Within DFT-r2SCAN, Np2Se5 (space group P42/nmc) (remark: doubtful: the k-mesh, or the interpolation on it, may be too coarse) is found to have a total magnetic moment per atom of 0.89 Bohr magnetons per atom. tetragonal CoNi2Cu2 (space group I4mm, No. 107) was studied in DFT-PBEsol, where its total magnetic moment per atom equals 0.51 Bohr magnetons per atom.